DFT results

| Compound | Case | Functional | Remark | Quadrupole coupling C_Q of ¹⁷O [MHz] |
|---|---|---|---|---|
| amorphous InGaZnO4 quenched at 270 K/ps | O atom (bonded to 1 In, 1 Ga and 1 Zn; 3.62 Å from the defect) at an O vacancy (charge 0; the missing O was bonded to 1 In, 1 Ga and 2 Zn; nearest metals Ga at 1.7 Å, In at 1.8 Å, Zn at 2.5 Å, Zn at 2.6 Å and Ga at 3.4 Å) | HSE06 on r2SCAN geometries | such values missed their lab check; a learned potential made the glass | -4.72 |